- orthorhombic Sn₂Y in Cmcm: r2SCAN directionally averaged linear thermal expansion coefficient α_L at 1000 K 15.1 ppm/K